First-principles data

L12 PtFe3
functional: B3LYP
ΔH_f: -0.24 eV atom⁻¹